{"formula": "cubic Co7Cu", "sg": "Fm-3m, No. 225", "xc": "MACE-MPA-0 (machine-learned potential)", "formation enthalpy [eV atom⁻¹]": 0.07}
{"formula": "orthorhombic CaZnOS", "sg": "Cmc21, No. 36", "xc": "r²SCAN", "formation enthalpy [eV atom⁻¹]": -2.11}
{"formula": "tetragonal Ni4Pt5Cu", "sg": "P4/mmm, No. 123", "xc": "r²SCAN", "formation enthalpy [eV atom⁻¹]": -0.14}
{"formula": "monoclinic Ti5CrSn2O", "sg": "Cm, No. 8", "xc": "GGA-PBEsol", "formation enthalpy [eV atom⁻¹]": -0.83}
{"formula": "cubic FeIr2Ge", "sg": "Fm-3m, No. 225", "xc": "PET-OMat-S (machine-learned potential)", "formation enthalpy [eV atom⁻¹]": 0.03}
{"formula": "rhombohedral Pb6Ge3Si5", "sg": "R3m, No. 160", "xc": "mBEEF", "remark": "doubtful: it includes the strain energy of another functional's geometry", "formation enthalpy [eV atom⁻¹]": 0.32}
{"formula": "tetragonal Mg2SiO4", "sg": "I-42d, No. 122", "xc": "r²SCAN", "formation enthalpy [eV atom⁻¹]": -3.07, "measured": "Mg2SiO4 (Pnma): formation enthalpy = -2174 kJ/mol (298 K)"}
{"formula": "tetragonal CdGeTe2", "sg": "P4/mmm, No. 123", "xc": "r²SCAN", "formation enthalpy [eV atom⁻¹]": -0.20}
{"formula": "tetragonal Ta3V4", "sg": "I4/mmm, No. 139", "xc": "r2SCAN+SOC", "remark": "doubtful: it includes the strain energy of another functional's geometry", "formation enthalpy [eV atom⁻¹]": 0.01}
{"formula": "cubic CoFe2Si", "sg": "Fm-3m, No. 225", "xc": "r²SCAN", "remark": "doubtful", "formation enthalpy [eV atom⁻¹]": -0.14}
{"formula": "monoclinic CuHgAlTe3", "sg": "Cm, No. 8", "xc": "r2SCAN+SOC", "remark": "doubtful: it includes the strain energy of another functional's geometry", "formation enthalpy [eV atom⁻¹]": -0.34}
{"formula": "orthorhombic Co5Fe3", "sg": "Cmmm, No. 65", "xc": "GGA-PBEsol", "formation enthalpy [eV atom⁻¹]": 0.01}